Computed values

We ran DFT (r2SCAN) on Sc4InAl2N7 in R3m (remark: without LO-TO splitting) and found that its highest Γ-point phonon frequency is 731 1/cm.
We ran DFT (LDA) on the scandium aluminum nitride ScAlN2 in No. 10 and found that its E_f is -1.85 eV per atom.
We ran DFT (r2SCAN) on the lanthanum zinc germanide LaZn2Ge2 in No. 164 and found that its E_f is -0.45 eV per atom.
We ran rVV10 on the hafnium zirconium titanium selenide HfZrTiSe6 in No. 149 (at 0.5 GPa) and found that its average volume per atom is 24.5 A^3/atom.
When AuAg2Zn intermetallic in No. 123 (on the lattice of AuCu2Zn) is calculated with DFT (PBEsol), the bulk resistivity × MFP, basal plane is 7.968 10⁻¹⁶ Ω m² and the out-of-plane (c-axis) ρλ product is 8.718 10⁻¹⁶ Ω m².
When the manganese cobalt germanide Mn2CoGe in No. 216 (+4.5% shear strain between [110] and [001]) is calculated with DFT (r2SCAN) (remark: doubtful: the run may have ended in a false, metastable or unconverged electronic or spin state), the electronic density of states near the Fermi level (within about 0.2 eV) is 0.448 states/eV per atom, the average vF is 4.347 10⁵ m/s, the spin polarisation near the Fermi level is -16.52 %, the largest local spin magnetic moment μ_spin is 3.815 Bohr magnetons, the E(ε) − E(0) is 6.106 meV/atom and the τ is 3.240 GPa.
We ran DFT (r2SCAN) on the silver indium selenide AgInSe in No. 63 (on the lattice of KInSe) and found that its calculated electronic band gap is 0.00 eV.
We ran DFT (r2SCAN) on the francium molybdenum silver chloride Fr2MoAgCl6 in No. 225 (remark: without LO-TO splitting) and found that its highest Γ-point phonon frequency is 297 1/cm.